DFT results

compound, space group, case, theory, remark, E_form [eV per atom], observed
ErNi2Sn, No. 194, -, PBE, -, -0.42, -
eta-Cu2In, P63/mmc, -, PBEsol, -, 0.07, formation enthalpy = -24 kJ/mol (η)
Mg5MnSe2Te4, No. 8, -, MACE-MPA-0 (machine-learned potential), -, -0.89, -
NbWSe4, No. 187, -, SevenNet-l3i5 (machine-learned potential), doubtful: it includes the strain energy of another functional's geometry, -0.68, -
W2GeSiO8, C2/m, -, PBE, -, -1.92, -
NbSi4C5, No. 44, -, PBEsol, -, -0.04, -
Hf2Ir3Pt3B2, No. 99, -, PBEsol, doubtful: it includes the strain energy of another functional's geometry, -0.61, -
TlAlPAs, No. 25, -, LDA, -, -0.16, -
CdIn2SiO6, No. 187, -, PBEsol, doubtful: it includes the strain energy of another functional's geometry, -1.59, -
AuInSSe, No. 160, -, PBE+D3(BJ), doubtful: it includes the strain energy of another functional's geometry, -0.26, -
W4S3Se5, No. 8, Cm atomic arrangement with 55% mixed pairs, r2SCAN+D3(BJ), -, -0.75, -
CoPt2Fe, R-3m, -, PET-OMat-S (machine-learned potential), -, -0.09, -